compound, case, theory, remark, CBM of the slab's upper half vs. vacuum [eV]
rearranged clean β-Si3N4(0001) after replacing 2 N with 3 O at a density of 4.0 per nm², 1.50 nm² cell, r2SCAN+rVV10, "a rebuilt layer, which a real surface needn't reach", -2.70